Computed values

r²SCAN run on CaCoO3 in Pnma, (120) surface finished: surface energy = 0.97 J/m2
r²SCAN run on (331)-oriented MgAg2Sn surface in Fm-3m, cubic finished: surface energy = 0.52 J/m2
r²SCAN run on (010)-oriented TlBaCu4Se4 surface in Cmmm, orthorhombic finished: surface energy = 0.44 J/m2
r2SCAN+rVV10 run on Zn3Sn2P4Te in F222, (131) surface (remark: may be polar) finished: surface energy = 0.92 J/m2